DFT results

When SnCuO$_{2}$ (space group P4/nmm) is calculated with HSE06, the calculated band gap is 0.00 eV. We ran PBE+D3(BJ) on LiCu4PBi2 (space group P4/mmm) and found that its calculated band gap is 0.00 eV.